Sc6SiSe3S2 (space group C2/m), Bi substituting for Sc (site 2 of 2), 1 in 18 by PBEsol -> average DOS within approximately ±0.4 eV of the Fermi level 0.454 states/eV per atom
Hf₂CS (space group R3m, No. 160) by r2SCAN -> E_form -1.51 eV per atom
La₃ZnO (space group Imma, No. 74), neutral zinc vacancy, periodic cell with 30 atoms by HSE06 -> average DOS within approximately ±0.4 eV of the Fermi level 0.565 states/eV per atom
iron(II,III) oxide (space group Amm2, No. 38), copper-on-iron substitution (site 1 of 2), 1 in every 18 substituted by PBEsol (remark: doubtful: the cell isn't fully relaxed) -> energy of substitution 1.17 eV
ScZrTiAl (space group P4/nmm, No. 129), (100) surface, film 8.3 angstroms in thickness by HSE06 -> work function 3.46 eV
AgP₂F₁₂, arsenic-on-phosphorus substitution in a sheet, 1 in every 6 substituted by HSE06 -> work function 10.32 eV
Ba₂Y₂Bi₂S (space group I4/mmm, No. 139) by PBEsol -> calculated band gap Eg 0.00 eV
BaSrZn₂ (space group R3m, No. 160), europium-on-barium substitution, 1 in every 7 substituted by PBEsol -> lattice parameter along the a axis 4.506 Å, c 23.52 Å, mean dopant–neighbour distance over the 6 closest atoms 3.165 Å, atomic volume change ΔΩ/Ω0 -1.514 %